First-principles data

reaction NbH3Cp2* → NbH3(Cp)* + (Cp)* on Si-terminated NbSi2(10-12)
functional: rev-vdW-DF2
Nb-C distance in the transition state (breaking bond): 2.73 Å
magnitude of the transition state's imaginary frequency (rigid slab): 38 cm-1
net Bader charge on the adsorbate in the transition state: -1.30 e
zero-point correction to the forward barrier: -0.08 eV